DFT results

With DFT (PBEsol), we obtain for the MnRh2Al3(110) surface (P4/mmm) (8.3 Å slab) an electronic density of states near the Fermi level (within about 0.2 eV) of 0.448 states/eV per atom, a spin polarization P close to the Fermi level of -18.06 % and a maximum spin magnetic moment on a single atom of 2.935 μ_B.
Calculations on a 2D form of Zr3S2Se3Te (Cm) (1L) with mBEEF yield a computed smallest valence-to-conduction band gap at the same k-point of 0.488 eV.
Calculations on tavorite FeSO4F (C2/c) with MGGAC (remark: not the ground state) yield a computed largest Eg near the Fermi energy of 1.733 eV and a computed gap between the highest occupied and lowest unoccupied levels of 1.733 eV.
Calculations on the Sc2SbBi(010) surface (Pbcm) (10.8 Å slab) with r2SCAN meta-GGA yield an electronic density of states near the Fermi level (within about 0.2 eV) of 0.147 states/eV per atom.
Calculations on a (110) slab of Co4Cu (~12 Å slab cut parallel to {210} of the cubic parent structure, with Ni occupying the outermost Co sites) with r2SCAN meta-GGA yield a magnetization M of 1.3 μB/atom.
Calculations on Cl at the F position (site 1 of 3) in Cs3YF6 (P-1) (1/18 substitution) with DFT-LDA (remark: doubtful: it includes the strain energy of another functional's geometry) yield a substitutional energy of 1.8 eV.
Calculations on the (100) surface of BaNiSnGe2 (I4mm) (9.1 Å film) with BEEF-vdW (remark: doubtful: it includes the strain energy of another functional's geometry) yield a γ_surf of 0.6 J/m^2.
With r2SCAN meta-GGA, we obtain for a neutral Ga monovacancy (4-fold site) in SrRu2IrGa4 (R-3m) (32-atom host supercell) a mean outward relaxation of the nearest neighbours around the defect of -0.024 angstrom and a max. displacement of host atoms of 0.098 angstrom.